Computed values

- vapor-phase SiH4 addition to OsO4 producing OsO3(SiH3)(OH): CCSD(T)//ωB97X-D3(BJ) (remark: not checked against measurements; a species has a lower, rearranged form) reaction enthalpy at 298 K 21.3 kJ/mol